When the (111) cubic Rb<sub>2</sub>MnI<sub>6</sub> surface (Fm-3m) (6.4 Å film) is calculated with HSE06, the net moment is 0.3 μB/atom. When the (10-10) hexagonal ZrCoC surface (P-62m) (15.4 Å film) is calculated with r2SCAN, the net moment is 0.4 μB/atom. We ran HSE06 on the (100) monoclinic Fe<sub>2</sub>Pd<sub>6</sub>Ag surface (C2/m) (8.1 Å film) and found that its net moment is 0.9 μB/atom. When cubic LaCrF<sub>6</sub> (Fm-3m) is calculated with PBEsol, the net moment is 0.4 μB/atom. We ran HSE06 on rhombohedral Co<sub>2</sub>AgCu (R-3m) and found that its net moment is 1.0 μB/atom. We ran BEEF-vdW on tetragonal VSnO<sub>4</sub> (I4<sub>1</sub>md) and found that its net moment is 0.2 μB/atom. We ran HSE06 on tetragonal MnCo<sub>2</sub>Ga<sub>3</sub> (P4/mmm) and found that its net moment is 0.6 μB/atom. When hexagonal NdCuSi (P6<sub>3</sub>/mmc) is calculated with LDA (VWN), the net moment is 1.1 μB/atom.